the gas-phase reaction V(OMe)4 + H2O → V(OH)(OMe)3 + MeOH by ωB97M(2)//PBE0-D3(BJ) (remark: not checked against measurements) => molar enthalpy of reaction, Δ_rH_m, at 298 K 13.6 kJ/mol